Computed values

crystal; symmetry; case; functional; result
cesium iron phosphide CsFeP; P4/nmm; double counting: fixed, kelvin: 600; PBEsol+DMFT at 600 K with a fixed double counting; share of the density of states projected onto magnetic ions at the poorer gap edge in dynamical mean-field theory (0 if there is no gap or a wide band sets it) 0.0 %
Ti-Co-Ni compound TiCo₂Ni; P4/mmm; kelvin: 600; PBEsol+DMFT at 600 K; share of the density of states projected onto magnetic ions at the poorer gap edge in dynamical mean-field theory (0 if there is no gap or a wide band sets it) 0.0 %
titanium manganese hydride Ti₅Mn₇H₃; P3; double counting: fixed, kelvin: 600; PBEsol+DMFT at 600 K with a fixed double counting; share of the density of states projected onto magnetic ions at the poorer gap edge in dynamical mean-field theory (0 if there is no gap or a wide band sets it) 0.0 %
MnAs₂O₄; P2₁; double counting: following, kelvin: 600; PBEsol+DMFT at 600 K; "share of the density of states projected onto magnetic ions at the poorer gap edge in dynamical mean-field theory (0 if there is no gap or a wide band sets it) 1 %; DMFT lasting moment m averaged over the Mn sites 4.8 Bohr magnetons"